We ran r2SCAN+rVV10//rev-vdW-DF2 on Mo(CH2CHCHCH2)3* → Mo(CH2CHCHCH2)2* + CH2CHCHCH2* on Mo(110) (remark: this method puts whole depositions too far uphill) and found that its energy of reaction with all species adsorbed separately is -0.99 eV.

We ran optB88-vdW//rev-vdW-DF2 on CH3C(C)CHC(C)CH2* + O* -> CH3C(C)CHC(C)CH* + OH* on Ru (0001) (remark: not checked against measurements) and found that its energy of reaction with all species adsorbed separately is 1.00 eV.

When the reaction O-H* + HfCl4 → O-HfCl3* + HCl on dried a-SiO2 with strained, exposed Si sites and 1.4 free OH/nm² (supercell area of 1.45 nm²) is calculated with optB88-vdW//r2SCAN+rVV10 (remark: not checked against measurements; one patch of a glass that a learned potential made; the slab has a lower form), the reaction energy from the separated reactants to the adsorbed products is -0.92 eV, the ΔE_rxn (separated reactants → separated products) is -0.47 eV and the energy of desorption of the volatile product is 0.45 eV.

We ran rev-vdW-DF2 on the elementary step CH2CO* → CH2* + CO* on Si-terminated RhSi(011) in the MnP structure (b < a < c setting) (remark: not checked against measurements) and found that its energy of reaction with all species adsorbed separately is 0.22 eV.

We ran r2SCAN+rVV10//rev-vdW-DF2 on the decomposition of adsorbed cyclo[CH(O)CHCH2CH2CHCH] to adsorbed 1,3-cyclohexadiene and adsorbed O on Ir(211) (chd: 1,3-cyclohexadiene) (remark: not checked against measurements) and found that its energy of reaction with all species adsorbed separately is -1.64 eV.

We ran HSE06-D3(BJ)//r2SCAN+rVV10 on the reaction SiH3(g) + H* → SiH4(g) (abstraction by a radical) at a surface Ge atom on H-covered Ge(110) (1.36 nm² cell) (remark: not checked against measurements) and found that its ΔE_rxn from the separated reactants to the separated products is -0.84 eV, its reaction energy to the adsorbed product state, referenced to the separated reactants, before desorption is -1.07 eV and its energy required to desorb the gaseous product is 0.22 eV.

We ran rev-vdW-DF2 on the loss of one O atom from adsorbed CCO to the Cu(111) surface, leaving C2* and O* (remark: not checked against measurements) and found that its energy of reaction with all species adsorbed separately is 1.55 eV.

We ran r2SCAN+rVV10//rev-vdW-DF2 on SiF2I2* -> SiFI2* + F* on δ-Ni2Si(100) with Ni termination, in the b < a < c setting (remark: not checked against measurements) and found that its energy of reaction with all species adsorbed separately is -0.70 eV.

We ran RPBE//rev-vdW-DF2 on the decomposition of adsorbed Ta(CH3CH(CH2)CH3)Br4 to adsorbed Ta(CH3C(CH2)CH3)Br4 and an adsorbed hydrogen atom on the aluminum-terminated (110) surface of Al3Ta (remark: this method puts whole depositions too far uphill) and found that its energy of reaction with all species adsorbed separately is 0.96 eV.

When the loss of one H atom from adsorbed PH2 to the Rh(211) surface, leaving PH* and H* is calculated with r2SCAN+rVV10//rev-vdW-DF2 (remark: not checked against measurements; the slab's lower magnetic state isn't used), the energy of reaction with all species adsorbed separately is -1.63 eV.